Simulation summary

Within DFT-r2SCAN, YB<sub>6</sub> (110) in Pm-3m is found to have a surface energy per unit area of 1.65 J/m2.

Within DFT-r2SCAN, CaS (11-20) in P6<sub>3</sub>/mmc is found to have a surface energy per unit area of 1.00 J/m2.

Within r2SCAN+rVV10, RbReO<sub>4</sub> (101) in Pnma is found to have a surface energy per unit area of 0.27 J/m2.

CdHf<sub>2</sub>Zr<sub>2</sub>N<sub>3</sub> (10-11) in P6<sub>3</sub>/mmc was studied in DFT-r2SCAN, where its surface energy per unit area equals 1.92 J/m2.

Within r2SCAN+rVV10, the (110) surface of Ga4AsPS3 in Pca21 is found to have a surface energy per unit area of 0.61 J/m2.

Within DFT-r2SCAN, the (101) surface of TiCoSi in Pnma is found to have a surface energy per unit area of 2.28 J/m2.

Ba<sub>7</sub>Sr<sub>6</sub>Hg(O<sub>2</sub>)<sub>14</sub> (021) in P-1 was studied in DFT-r2SCAN (remark: may be polar), where its surface energy per unit area equals 0.49 J/m2.

Zr<sub>3</sub>Sb (100) in P4<sub>2</sub>/n was studied in DFT-PBEsol, where its surface energy per unit area equals 1.66 J/m2.

Within DFT-r2SCAN, V<sub>5</sub>Mn<sub>2</sub>Ru (102) in P4/mmm is found to have a surface energy per unit area of 2.86 J/m2.

Within r2SCAN+rVV10, the (203) surface of Mg3Rh2Cu2CdSb4 in P-4m2 is found to have a surface energy per unit area of 1.15 J/m2.

Ba<sub>3</sub>NF<sub>3</sub> (0001) in R-3 was studied in r2SCAN+rVV10, where its surface energy per unit area equals 0.41 J/m2.

Within DFT-r2SCAN, LaRuInH<sub>2</sub> (20-23) in P6<sub>3</sub>/mmc (remark: perhaps lowered by a distortion) is found to have a surface energy per unit area of 1.04 J/m2.

LiBaAl<sub>3</sub>N<sub>4</sub> (20-1) in Cm was studied in r2SCAN+rVV10 (remark: may be polar), where its surface energy per unit area equals 1.27 J/m2.

Within r2SCAN+rVV10, LiMgMnIn<sub>13</sub>GaAs<sub>16</sub> (10-1) in P1 is found to have a surface energy per unit area of 0.69 J/m2.

HfAu<sub>9</sub> (20-1) in C2/m was studied in DFT-r2SCAN, where its surface energy per unit area equals 1.06 J/m2.

Within DFT-r2SCAN, Sr<sub>2</sub>SnSe<sub>3</sub> (01-11) in P-3m1 is found to have a surface energy per unit area of 0.36 J/m2.

Hf<sub>3</sub>Bi<sub>2</sub> (001) in I4/mmm was studied in optB86b-vdW, where its surface energy per unit area equals 0.44 J/m2.

Within r2SCAN+rVV10, Tl<sub>2</sub>Sc<sub>4</sub>O<sub>7</sub> (001) in C2/m is found to have a surface energy per unit area of 0.45 J/m2.

Heusler Fe<sub>2</sub>TiAl (100) was studied in DFT-r2SCAN, where its surface energy per unit area equals 1.99 J/m2.

Fe<sub>6</sub>Ga (11-20) in R-3m was studied in DFT-r2SCAN, where its surface energy per unit area equals 2.25 J/m2.

Within DFT-r2SCAN, Al<sub>3</sub>TaN<sub>4</sub> (11-21) in P6<sub>3</sub>mc (remark: may be polar) is found to have a surface energy per unit area of 2.13 J/m2.

Within DFT-r2SCAN, CuSi<sub>2</sub>N<sub>3</sub> (13-3) in Cc is found to have a surface energy per unit area of 2.08 J/m2.

Pr<sub>3</sub>Ru<sub>4</sub>Ge<sub>13</sub> (111) in Pm-3n was studied in DFT-r2SCAN, where its surface energy per unit area equals 1.25 J/m2.

orthorhombic inverse perovskite Ca<sub>3</sub>GeO (001) in Pnma was studied in DFT-r2SCAN, where its surface energy per unit area equals 0.83 J/m2.

Hf<sub>9</sub>Ta<sub>7</sub>N<sub>24</sub> (111) in C2 was studied in DFT-r2SCAN, where its surface energy per unit area equals 1.43 J/m2.

The (010) surface of Ba4ZnO5 in Imm2 was studied in DFT-r2SCAN, where its surface energy per unit area equals 0.43 J/m2.

Mg<sub>2</sub>GeTe<sub>4</sub> (110) in Fd-3m was studied in r2SCAN+rVV10, where its surface energy per unit area equals 0.37 J/m2.

The (210) surface of CaIn2O4 in P4122 was studied in DFT-r2SCAN, where its surface energy per unit area equals 1.17 J/m2.

Mg<sub>3</sub>In<sub>28</sub>CrN<sub>32</sub> (1-10) in P1 (non-spin-polarized) was studied in DFT-r2SCAN, where its surface energy per unit area equals 1.27 J/m2.

Within r2SCAN+rVV10, In<sub>2</sub>GeTe<sub>6</sub> (22-1) in C2/c (remark: perhaps lowered by a distortion) is found to have a surface energy per unit area of 0.24 J/m2.

Within DFT-PBEsol, Zn<sub>12</sub>As<sub>7</sub>Te<sub>2</sub> (511) in C2/m is found to have a surface energy per unit area of 0.47 J/m2.

Cu<sub>4</sub>BeSi<sub>2</sub>S<sub>7</sub> (130) in Cc was studied in DFT-r2SCAN, where its surface energy per unit area equals 0.48 J/m2.